First-principles data

Q: What does r²SCAN+rVV10 give for Au11Ga20K in P4/mmm?
A: The bulk modulus is 88 GPa.